formula; symmetry; method; bulk modulus K [GPa]
Hf3Sn5O16; C2; r²SCAN+rVV10; 199
BaSr2TiO5; P4/ncc; r²SCAN+U; 74
InAlSiO5; Pnma; r2SCAN; 123
Li5Cd2N3; R-3m; r2SCAN; 76